Task: estimate the r2SCAN+rVV10 result for the reaction MoCl5 → MoCl4* + Cl* at a full inhibitor layer of butanoic acid (bound by nPrCOOH → C4H7O* + O* + ½ H2; 3.9 per nm²), less one molecule per cell, on bare (110) face of molybdenum (1.54 nm² cell) (remark: other bonds change too).
Answer: Bader charge on the reacting Cl atom in the transition state -0.61 e